Calculated properties

According to binary-encounter-Bethe (BEB) theory on Hartree-Fock orbitals with an ωB97M-V threshold, gaseous AlH2Et (name: ethyldihydridoaluminium) (remark: not checked against measurements) has a maximum total electron-impact ionization cross section of 9.69 Å² and an electron energy at the peak of the ionisation cross section of 66 eV.
According to r2SCAN+rVV10, BuSH adsorbed on bare Cu(111) (not dissociated, surface concentration 1.14E14 cm-2) has an adsorbate net charge from Bader analysis of 0.06 e and a change in work function on adsorption (ΔΦ) of -1.13 eV.
At the r2SCAN+rVV10 level, one H2O molecule in amorphous SiBCN containing 8 atomic percent hydrogen (modeled as Si₂₈B₂₄N₅₄C₈H₁₀) (most favorable site in one cell, center to nearest glass atom 2.28 Å before insertion, shortest contact after insertion 2.20 Å for O–Si, no thermal motion) (remark: the glass is a bond-switching model; for the intact gas, which may also react with the glass) shows an ω_harm of the guest (highest mode, fixed host) of 3740 cm-1, a 2nd highest harmonic eigenfrequency of the guest with the glass immobilised of 3640 cm-1, a rigid-host harmonic frequency ω of guest mode 3 (in descending order of frequency) of 1600 cm-1, a 4th highest harmonic vibrational wavenumber of the guest in the rigid glass of 610 cm-1, a 5th highest harmonic vibrational wavenumber of the guest in the rigid glass of 500 cm-1 and a 6th highest harmonic vibrational wavenumber of the guest in the rigid glass of 310 cm-1.
According to r2SCAN+rVV10, the etch step (*O)2Si(OH)2 + H2O(g) → (*O)Si(OH)3 + *OH (H2O breaking the Si-O back bond) on amorphous SiO₂ with an OH coverage of 4.1 nm⁻² (Si site with initial Si–O bond lengths of 1.60, 1.63, 1.64 and 1.64 Å, cell area 1.45 nm²) (remark: not checked against measurements; one patch of a glass that a learned potential made; one site of one small amorphous model; the surface is metastable, as it has a lower form) has a pre-reaction adsorption energy, negative for a bound state of -0.63 eV.